Calculated properties

When an O atom (bonded to 1 In and 2 Ga; 2.75 Å from the defect) at interstitial H (charge -1; as a hydroxyl; nearest metals In at 2.5 Å, In at 2.7 Å, Zn at 2.7 Å, In at 2.8 Å and Ga at 3.0 Å) in amorphous In-Ga-Zn oxide (In:Ga:Zn = 2:1:1) is calculated with r2SCAN meta-GGA (remark: not checked against measurements; a learned potential made the glass; metals trap two of the electrons, and in HSE06 such forms are almost never as stable as charge +1; includes a lasting rearrangement of the glass; without the cell's charged background, about 0.2 eV higher per unit of positive charge; with the core hole its sign may differ), the initial-state O 1s binding-energy shift (relative to its element's mean in the defect-free film) is 0.42 eV and the initial-state O 1s binding-energy shift (relative to the same atom without the defect) is 0.23 eV.

We ran rev-vdW-DF2 on SiBr2 adsorbed on Si-terminated C49-TiSi2(021) (axes a < c < b) (remark: this method missed its lab check on binding energies; some starts fell apart, so it may be short-lived) and found that its harmonic free energy of adsorption at 10 Pa (200 °C) is -0.83 eV, its harmonic free energy of adsorption at 10 Pa (300 °C) is -0.57 eV and its harmonic free energy of adsorption at 10 Pa (400 °C) is -0.30 eV.

When N substituting for O in monoclinic HfO2 in #14 (charge 0, spin 1/2, on the O site with 3 Hf at a mean 2.08 Å, about C1 symmetry, nucleus: O with 4 Hf at 2.14 to 2.26 Å, 2.95 Å from the atom with the most spin) is calculated with HSE06 hybrid DFT (remark: this charge is never the stable one), the isotropic ¹⁷O hyperfine coupling a is -5.27 MHz, the axial ¹⁷O hyperfine coupling b (A∥ = a + 2b) is -2.54 MHz, the quadrupole coupling eQVzz/h of ¹⁷O is -0.69 MHz, the field-gradient asymmetry η is 0.40, the net spin on the atom (in its Voronoi cell) is 0.015 electrons and the net s spin on the atom (in its PAW sphere) is 0.001 electrons.

We ran RPBE on rescaled r²SCAN geometries on He at a vacancy trap on the Al sublattice of Al3Sc in #221 (He coordinated by 8 Al and 4 Sc) (remark: not checked against measurements) and found that its binding energy of interstitial He to the vacancy (positive if they attract, without zero-point energy) is 1.62 eV and its binding energy of interstitial He to the vacancy (positive if they attract, with zero-point energy from r2SCAN) is 1.66 eV.

When B on Si's site next to C on O's site in α-quartz SiO2 in P3221 (charge 0, spin 1/2, about C1 symmetry, nucleus: O with 2 Si at 1.61 to 1.63 Å, 2.93 Å from the atom with the most spin) is calculated with HSE06 hybrid DFT, the isotropic ¹⁷O hyperfine coupling a is -10.2 MHz, the axial ¹⁷O hyperfine coupling b (A∥ = a + 2b) is -1.68 MHz, the quadrupole coupling eQVzz/h of ¹⁷O is -5.69 MHz, the field-gradient asymmetry η is 0.11, the net spin on the atom (in its Voronoi cell) is 0.012 electrons and the net s spin on the atom (in its PAW sphere) is 0.001 electrons.

When the elementary step HCl_ad → Cl_ad + H_ad on the Rh(111) surface in the presence of 7.9 coadsorbed CO per nm² (1.01 nm² of surface per periodic cell) is calculated with optB88-vdW//rev-vdW-DF2 (remark: not checked against measurements), the reaction energy (each species adsorbed separately) is -0.77 eV.

We ran LAK on r²SCAN geometries on an O atom (bonded to 1 In and 2 Ga at 1.88 to 2.21 Å) in amorphous InGaZnO4 (quenched sample no. 1, free of defects) (remark: such values missed their lab check; a learned potential made the glass) and found that its quadrupole coupling C_Q of ¹⁷O is 5.29 MHz.

When the band of the bend of OH bonded to two Al (the highest in wavenumber of 3 such; 5 modes per cell) at the reacting site before the step O-H* + MoF6 → O-MoF5* + HF on hydroxylated α-Al2O3(0001) surface with 15.3 bridging OH groups per nm² (cell covering 1.4 square nanometres) is calculated with r²SCAN+rVV10 (remark: such values missed their lab check in r2SCAN+rVV10), the harmonic wavenumber (intensity-weighted mean) is 941 cm-1 and the harmonic wavenumber with D in place of H is 707 cm-1.

We ran RPBE + transition-state theory with r²SCAN vibrations on HfSi in #62 (0.2 atomic percent excess hafnium) (remark: the same calculation in r2SCAN missed its lab check on diffusion in compounds; a lower path may exist) and found that its Arrhenius activation energy at 300 °C of the net-transport (not tracer) diffusivity of Hf (along b) is 1.53 eV, its log10 of the net-transport (not tracer) diffusivity of Hf in cm²/s at 100 °C (along b) is -29.2, its log10 of the net-transport (not tracer) diffusivity of Hf in cm²/s at 300 °C (along b) is -21.5 and its log10 of the net-transport (not tracer) diffusivity of Hf in cm²/s at 400 °C (along b) is -19.5.

We ran r²SCAN+rVV10 on the band of the Si-C stretch of CH3 bonded to Si (mixed with the rock of CH3 bonded to Ru and Si; one mode per cell) at the reacting site before the step Cl* + SiMe3* → SiMe3Cl (earlier: SiMe3Cl dissociates at its bond to Cl) on clean Ru(0001) (cell covering 1.0 square nanometres) (remark: not checked against measurements) and found that its infrared intensity (per cell, field normal to the surface) is 2.4 km/mol.

We ran RPBE//rev-vdW-DF2 on Ir(acac)2 + O → Ir(CH3C(O)CC(CH3)O)(acac) + OH (all species adsorbed on Ir(111)) (acac: acetylacetonate) (remark: this method puts whole depositions too far uphill) and found that its reaction energy (each species adsorbed separately) is -0.36 eV.

We ran HSE06-D3(BJ)//r²SCAN+rVV10 on the reaction N-H* + SiH2(NHtBu)2 → N-SiH2(NHtBu)* + tBuNH2 (first ligand exchange) on β-Si3N4 (0001) surface with NH2 and NH densities of 6.0 and 6.0 nm⁻², respectively (cell cross-section 1.50 nm² parallel to the surface) (remark: r2SCAN+rVV10 missed its lab check on barriers) and found that its activation barrier (from the adsorbed state) is 1.41 eV, its transition-state energy (relative to the separated reactants) is 0.66 eV, its reverse barrier (from the adsorbed products) is 1.75 eV and its overall barrier (largest rise from any state to a later one, desorption included) is 1.41 eV.

We ran LC-ωPBE-D3(BJ)/SMD//B3LYP-D4 on the aqueous reaction HF + Si(OH)3(OSi(OH)2(OSi(OH)3)) → Si(OH)4 + Si(OH)3(OSiF(OH)2) (pure water as a continuum only, non-dissociated solutes at 1 mol/L) (remark: checked against only a few measurements; the continuum hydrates HF too weakly) and found that its Gibbs energy of reaction at 25 °C is -26.1 kJ/mol.

When S substituting for Si in 4H-SiC (k configuration on the Si sublattice, M(q = +1) = 1 μ_B, M(q = 0) = 0 μ_B) is calculated with r2SCAN meta-GGA (remark: the same atoms are lower as another defect; such barriers missed their lab check, and real ones can be far lower), the classical capture barrier from the configuration-coordinate curves (electron capture at charge +1) is 0.13 eV, the Marcus capture barrier (electron capture at charge +1) is 0.09 eV, the classical capture barrier from the configuration-coordinate curves (hole capture at charge 0) is 1.39 eV and the Marcus capture barrier (hole capture at charge 0) is 1.37 eV.

We ran PBEsol ΔSCF on r²SCAN+rVV10 geometries on a surface Mo atom (bonded to 10 Mo, and to C of the adsorbate; level with the adsorbate-free surface's top heavy atom; one of 2 alike) beside intact adsorbed aniline on clean Mo(110) (adsorption density 0.89 nm⁻²) (remark: its lab check passed, but had no case like this) and found that its core-level Mo 3d5/2 binding energy (from the Fermi level, calibrated to one measured line) is 227.69 eV and its core-level Mo 3d5/2 binding-energy shift (relative to the substrate's own line) is -0.21 eV.

We ran HSE06 ΔSCF on r²SCAN+rVV10 geometries on a Cl atom (bonded to Si of the surface) of reacted ZrCl4 (split into Cl3FZr (with F from the slab, on F) and Cl (on Si)) on F-terminated Si(100)-(2×1) (one F per dimer atom) (adsorption density 0.85 nm⁻²) (remark: not checked against measurements; other products may be lower) and found that its core-level Cl 2p3/2 binding-energy shift (relative to Cl bonded to Zr in gaseous ZrCl4) is -0.91 eV.

We ran r²SCAN+rVV10 with PBEsol's Born charges and ε∞ on a rutile TiO2 supercell (8 formula units) with 1 Ta substituting for Ti and 1 N for O (lowest-energy config. found, zero-stress cell, s.g. Cm, ideal-rutile axes a ≤ b, monodomain, const. strain, 0 K) (remark: this method missed its lab check; the cell is polar, so this may be a frozen ferroelectric's response; undoped rutile TiO2 comes out much too soft) and found that its mean static permittivity is 149, its static permittivity along a is 137, its static permittivity along b is 137 and its static permittivity along c is 173.

When gas-phase ligand exchange between ZrF4 and BH3 to form ZrHF3 and BH2F is calculated with CCSD(T)//ωB97X-D3(BJ) (remark: not checked against measurements), the reaction enthalpy at 298 K is 73.8 kJ/mol.

When Sc-doped wurtzite GaN with Sc on 16.7% of cation sites ((0001) film, +1% epitaxial strain, one Ga40Sc8N48 SQS supercell) is calculated with r2SCAN meta-GGA (remark: not checked against measurements), the electromechanical coupling kt² is 5.6 %.